DFT results

NbAs in I41md, free-standing 1.13 nm thick (112) film, 10 atomic layers, unlike faces with the top one Nb-terminated, with 3.2 N atoms/nm² adsorbed in an ordered layer on the top face, 300 K, current along [11-1] by r2SCAN (remark: not checked against measurements; magnetic here, unlike the bulk, perhaps spuriously; functionals differ widely on its moments; very sensitive to the Fermi level) => G_ball/W 1.24 G₀/nm, ballistic conductance per unit area 0.0848 ×10¹⁵ S/m², Sharvin conductance per unit area relative to the bulk value 2.85, bulk-normalized conductivity (CRTA, same τ as bulk) 1.37, majority-spin fraction of the ballistic conductance 81 %, ballistic conductance relative to the clean film along the same crystal direction 1.17